Formula & Symmetry & Method & Resistivity at 300 K [μΩ cm] \\
\hline
RuRh2Al3 & P4/mmm & DFT (PBEsol) & 5.2 \\